DFT results

## ordered LaIr2Sn1.5Ge0.5 (P-4m2, no. 115), neutral Sn-on-Ir antisite defect (Sn_Ir) (site 1 of 3), 30 atoms per supercell, pure elements as reference
MACE-MPA-0 (machine-learned potential) results
formation enthalpy: 0.91 eV

## Sc4GaC2Sb (P-6m2), neutral Sb vacancy, 32-atom cell, from the pure elements
DFT (PBEsol) results
formation enthalpy: 1.64 eV

## Ga4Al2P3As3 (Pm), neutral Ga-on-Al antisite (site 2 of 2), 24-atom cell, from the pure elements
PET-OMAD-S (machine-learned potential) results
formation enthalpy: 0.30 eV

## Ti4NbCN4 (I4/mmm, no. 139), neutral Ti-on-Nb antisite defect (Ti_Nb), 50 atoms per supercell, pure elements as reference
hybrid DFT (HSE06) results
remark: doubtful: it includes the strain energy of another functional's geometry
formation enthalpy: -1.19 eV

## ordered Ga0.5Al0.5As0.5Sb0.5 (P3m1, no. 156), neutral Ga vacancy (V_Ga), 36 atoms per supercell, pure elements as reference
DFT (r2SCAN) results
formation enthalpy: 3.07 eV

## Hf2ZrTiO8 (C2/m), neutral O vacancy (next to 1 Hf, 1 Ti and 1 Zr), 36-atom cell, from the pure elements
DFT (PBEsol) results
formation enthalpy: 6.44 eV

## Au4Cu3 (I4/mmm, no. 139), neutral Au-on-Cu antisite defect (Au_Cu) (13-fold site), Cu-rich environment, 35 atoms per supercell
r2SCAN+SOC results
remark: doubtful: it includes the strain energy of another functional's geometry
formation enthalpy: 0.15 eV

## Pb4S3Se (P-1), neutral Se vacancy, 32-atom cell, from the pure elements
MACE-MPA-0 (machine-learned potential) results
formation enthalpy: 1.97 eV

## In4N2PAs (P3m1, no. 156), neutral In vacancy (V_In) (next to 4 N), 32 atoms per supercell, pure elements as reference
DFT (PBEsol) results
formation enthalpy: 4.11 eV

## Pt2Cu4Al9 (R3, no. 146), neutral Al vacancy (V_Al) (site 4 of 5), 30 atoms per supercell, pure elements as reference
hybrid DFT (HSE06) results
remark: doubtful: it includes the strain energy of another functional's geometry
formation enthalpy: 1.25 eV

## LiCa4B3N6 (Im-3m), neutral H interstitial, 28-atom cell, from the pure elements
hybrid DFT (HSE06) results
remark: doubtful: it includes the strain energy of another functional's geometry
formation enthalpy: 1.85 eV

## Pd7Au6Sn3 (P4/mmm, no. 123), neutral Sn-on-Au antisite defect (Sn_Au) (site 3 of 3), 32 atoms per supercell, pure elements as reference
DFT (PBEsol) results
formation enthalpy: 0.02 eV

## ZrIr5P (P4/mmm, no. 123), neutral Ir-on-Zr antisite defect (Ir_Zr), 28 atoms per supercell, pure elements as reference
PET-MAD-S 1.6 (machine-learned potential) results
formation enthalpy: 3.92 eV

## In7P2As2Sb3 (I-4m2, no. 119), neutral As vacancy (V_As), 28 atoms per supercell, pure elements as reference
r2SCAN+SOC results
remark: doubtful: it includes the strain energy of another functional's geometry
formation enthalpy: 2.25 eV

## In5Al2As7 (I-4m2, no. 119), neutral As vacancy (V_As) (site 3 of 4), 28 atoms per supercell, pure elements as reference
optB86b-vdW results
remark: doubtful: it includes the strain energy of another functional's geometry
formation enthalpy: 2.54 eV

## TaSn2SSe5 (P3m1, no. 156), neutral Se vacancy (V_Se) (site 4 of 5), 36 atoms per supercell, pure elements as reference
PET-OMAD-S (machine-learned potential) results
remark: doubtful: it includes the strain energy of another functional's geometry
formation enthalpy: 1.24 eV

## cubic Laves phase lanthanum dialuminide, neutral La vacancy (V_La), Al-rich environment, 24 atoms per supercell
DFT-LDA results
remark: doubtful: it includes the strain energy of another functional's geometry
formation enthalpy: 0.64 eV

## Sc4PdGa3 (Pmm2, no. 25), neutral C in an interstitial position (C_i), 32 atoms per supercell, pure elements as reference
rev-vdW-DF2 results
remark: doubtful: it includes the strain energy of another functional's geometry
formation enthalpy: -0.10 eV

## KGeVCl6 (P312, no. 149), neutral Cl self-interstitial (Cl_i), 27 atoms per supercell, pure elements as reference
r2SCAN+D3(BJ)-ATM results
formation enthalpy: -0.57 eV

## Zn6S5Se (P1), neutral S interstitial, 36-atom cell, from the pure elements
r2SCAN+SOC results
remark: doubtful: it includes the strain energy of another functional's geometry
formation enthalpy: 2.29 eV

## Zr4SnC2Se (P-6m2, no. 187), neutral Zr vacancy (V_Zr) (site 2 of 2), 32 atoms per supercell, pure elements as reference
rSCAN results
remark: doubtful: it includes the strain energy of another functional's geometry
formation enthalpy: 4.49 eV

## Pd2AgB (R3m), neutral N interstitial, 28-atom cell, from the pure elements
DFT (r2SCAN) results
formation enthalpy: 1.39 eV

## WSTe, neutral S vacancy (V_S) in a sheet, 36 atoms per supercell, pure elements as reference
DFT-LDA results
remark: doubtful: it includes the strain energy of another functional's geometry
formation enthalpy: 3.52 eV

## Cu4BiP10 (R3m, no. 160), neutral Bi-on-Cu antisite defect (Bi_Cu) (3-fold site), 30 atoms per supercell, pure elements as reference
SevenNet-l3i5 (machine-learned potential) results
formation enthalpy: 1.15 eV